Computed values

We ran GGA-PBEsol on the ruthenium impurity atom on the (111) facet of Ir (space group Fm3̄m) (unreconstructed vicinal (332) surface, close-packed B-type steps (triangular microfacet), terrace width 12.5 Å, one Ru per 8.1 Å of step length, relative to Ru substituting for a surface Ir atom at the terrace center) (remark: not checked against measurements) and found that its site energy of the solute embedded in the step edge in place of one iridium atom is -0.05 eV, its E_site (solute replacing top-layer Ir at the step foot) is -0.13 eV, its site energy as a step-attached adatom (extra Ir atom referenced to the bulk) is 0.80 eV and its energy of the terrace adatom site, with the extra Ir atom at its bulk chemical potential is 1.81 eV. When Sc substituting for Ag at the (111) coherent twin boundary in Ag (space group Fm3̄m) (ΔE = E(site) − E(bulk site)) is calculated with PBEsol on rescaled r2SCAN geometries (VASP) (remark: not checked against measurements), the segregation energy in a hexagonally stacked layer 0.0 Å from the fault centre is 0.008 eV and the site energy ΔE in a cubic (ABC) stacking environment, 2.4 Å from the central plane of the planar defect is -0.004 eV. We ran GGA-PBEsol on the solute Ge on the (111) surface of Cu (space group Fm-3m) (unreconstructed, with the B step (close-packed, with a triangular microfacet), on the vicinal (332) surface with terraces 11.7 Å wide, one Ge per 7.6 Å of step, relative to Ge in place of a top-layer Cu atom in the terrace's middle) (remark: not checked against measurements; sensitive to the k-mesh) and found that its site energy of the solute embedded in the step edge in place of one copper atom is -0.18 eV, its E_site (solute replacing top-layer Cu at the step foot) is 0.45 eV, its site energy as a step-attached adatom (extra Cu atom referenced to the bulk) is 0.21 eV and its energy of the terrace adatom site, with the extra Cu atom at its bulk chemical potential is 1.00 eV. We ran PBEsol on rescaled r2SCAN geometries (VASP) on Pt substituting for Au at the (111) coherent twin boundary in Au (space group Fm3̄m) (ΔE = E(site) − E(bulk site)) (remark: not checked against measurements) and found that its segregation energy in a hexagonally stacked layer 0.0 Å from the fault centre is 0.038 eV and its site energy ΔE in a cubic (ABC) stacking environment, 2.4 Å from the central plane of the planar defect is 0.024 eV. We ran r2SCAN (VASP) on O on Si's site at the quadruple Shockley stacking fault (4,4) on (0001) in SiC (space group P63mc) (4H polytype, Zhdanov numbers counted towards the Si face, charge 0, relative to its hexagonal site in the bulk) (remark: not checked against measurements) and found that its E_site (hexagonal stacking, 0.9 Å from the fault midplane toward the anion face) is -0.009 eV, its E_site at d = 1.6 Å from the fault center (cation-face side, cubic layer) is -0.002 eV, its segregation energy E_seg (negative if favorable) in locally cubic stacking, 3.5 Å from the fault center on the anion-face side is 0.007 eV, its E_site at d = 4.1 Å from the fault center (cation-face side, cubic layer) is 0.015 eV and its segregation energy E_seg (negative if favorable) in locally cubic stacking, 13.5 Å from the fault center on the anion-face side is 0.024 eV. When V_P at the coherent (111) twin interface in BP (space group F4̄3m) (rotation twin, q = +1, ΔE = E(defect at twin) − E(defect in bulk on the polar fault's lower-energy side)) is calculated with HSE06 on r2SCAN geometries (VASP) (remark: not checked against measurements; uncertain by about 0.005 eV from the potential step across the fault), the segregation energy in a hexagonally stacked layer 1.0 Å from the fault centre towards the cation face is 0.144 eV, the segregation energy E_seg (negative if favorable) in locally cubic stacking, 1.6 Å from the fault center on the anion-face side is 0.084 eV and the segregation energy E_seg (negative if favorable) in locally cubic stacking, 4.3 Å from the fault center on the anion-face side is 0.012 eV. We ran PBEsol on rescaled r2SCAN geometries (VASP) on O_Si at the (111) extrinsic stacking fault in Si (space group Fd3̄m) (net charge 0, measured from its energy on the bulk site) (remark: not checked against measurements) and found that its site energy ΔE in a cubic (ABC) stacking environment, 1.2 Å from the central plane of the planar defect is 0.010 eV, its segregation energy in a hexagonally stacked layer 2.0 Å from the fault centre is 0.031 eV and its site energy ΔE in a cubic (ABC) stacking environment, 5.1 Å from the central plane of the planar defect is -0.023 eV. We ran HSE06 on r2SCAN geometries (VASP) on Sb-site O at the (111) ISF in InSb (space group F4̄3m) (net charge +1, measured from its energy in the bulk on whichever side of the polar fault is lower in energy) (remark: not checked against measurements; the reference site may not be converged; uncertain by about 0.005 eV from the potential step across the fault) and found that its E_site (hexagonal stacking, 0.5 Å from the fault midplane toward the anion face) is -0.065 eV and its segregation energy in a hexagonally stacked layer 3.3 Å from the fault centre towards the cation face is -0.048 eV. When the indium impurity atom on the (111) facet of Co (space group Fm3̄m) (unreconstructed vicinal (332) surface, close-packed B-type steps (triangular microfacet), terrace width 11.3 Å, one In per 7.3 Å of step length, relative to In substituting for a surface Co atom at the terrace center) is calculated with GGA-PBEsol (remark: not checked against measurements), the site energy of the solute embedded in the step edge in place of one cobalt atom is -0.34 eV, the E_site (solute replacing top-layer Co at the step foot) is 1.44 eV, the site energy as a step-attached adatom (extra Co atom referenced to the bulk) is -0.13 eV and the energy of the terrace adatom site, with the extra Co atom at its bulk chemical potential is 0.38 eV.